r²SCAN+U predicts that V3NbO8 (Cm) has a theoretical density of 4.25 g/cm3 and an E_hull (compound itself excluded from the hull) of 30 meV/atom.
r²SCAN gives Li2Pd6B (P4/mmm) a theoretical density of 8.63 g/cm3, an E_hull (compound itself excluded from the hull) of 61 meV/atom, an atomization energy per atom of 4.09 eV/atom and a total density of states (TDOS) at EF of 0.58 per eV per atom.
r²SCAN+rVV10 gives In2Te2Se (R-3m) a theoretical density of 6.39 g/cm3, an E_hull (compound itself excluded from the hull) of 74 meV/atom, an atomization energy per atom of 3.03 eV/atom and a total density of states (TDOS) at EF of 0.23 per eV per atom.
r²SCAN predicts that Al3LiP2Se2 (P-4m2) has a theoretical density of 2.94 g/cm3 and an atomization energy per atom of 4.02 eV/atom.
r²SCAN predicts that Ti4KN5 (R-3m) has a theoretical density of 4.62 g/cm3, an atomization energy per atom of 5.97 eV/atom and a total density of states (TDOS) at EF of 0.22 per eV per atom.
r²SCAN predicts that GaMnV2 (Immm) (spin polarisation off) has a theoretical density of 7.48 g/cm3, an atomization energy per atom of 3.98 eV/atom and a total density of states (TDOS) at EF of 0.78 per eV per atom.
r²SCAN predicts that orthorhombic MgSiN2 (Pna21) has a theoretical density of 3.15 g/cm3, an E_hull (compound itself excluded from the hull) of -183 meV/atom and an atomization energy per atom of 5.36 eV/atom. In experiments on MgSiN2 (Pna21), the density is 3140 kg/m³ (ceramic, 300 K).
HSE06 predicts that CaB2C6 (P6/mmm) has a theoretical density of 2.15 g/cm3 and an E_hull (compound itself excluded from the hull) of 42 meV/atom.